{"compound": "monoclinic hafnium(IV) oxide", "system": "silicon–zirconium complex (Si_Hf–Zr_Hf), charge +1, spin 1/2, about C1 symmetry, nucleus: O with 3 Hf at 2.07 to 2.18 Å and 1 O at 2.18 Å, with the most spin", "method": "HSE06 hybrid DFT", "¹⁷O principal hyperfine coupling constant (smallest in magnitude) [MHz]": 7.28, "¹⁷O HFC principal value A_ii (second largest in magnitude) [MHz]": 7.90, "¹⁷O principal hyperfine coupling constant (largest in magnitude) [MHz]": -236, "core contribution to the ¹⁷O Fermi contact term [MHz]": 69.6}
{"compound": "θ-aluminum(III) oxide", "space_group": "C2/m", "system": "fluorine–nitrogen complex (F_O–N_O), charge +1, spin 1/2, on the O site with 3 Al at a mean 1.83 Å and the O site with 3 Al at a mean 1.79 Å, about C1 symmetry, nucleus: O with 3 Al at 1.76 to 1.89 Å, 2.72 Å from the atom with the most spin", "method": "HSE06 hybrid DFT", "¹⁷O principal hyperfine coupling constant (smallest in magnitude) [MHz]": 0.48, "¹⁷O HFC principal value A_ii (second largest in magnitude) [MHz]": 0.51, "¹⁷O principal hyperfine coupling constant (largest in magnitude) [MHz]": -7.85, "core contribution to the ¹⁷O Fermi contact term [MHz]": 1.97}
{"compound": "monoclinic zirconium(IV) oxide", "space_group": "P2_1/c", "system": "nitrogen–nitrogen complex (N_O–N_O), charge +3, spin 1/2, on the O site with 3 Zr at a mean 2.09 Å and the O site with 3 Zr at a mean 2.09 Å, about C1 symmetry, nucleus: O with 4 Zr at 2.05 to 2.34 Å, 3.64 Å from the atom with the most spin", "method": "HSE06 hybrid DFT", "¹⁷O principal hyperfine coupling constant (smallest in magnitude) [MHz]": -1.99, "¹⁷O HFC principal value A_ii (second largest in magnitude) [MHz]": -2.26, "¹⁷O principal hyperfine coupling constant (largest in magnitude) [MHz]": -7.59, "core contribution to the ¹⁷O Fermi contact term [MHz]": 1.39}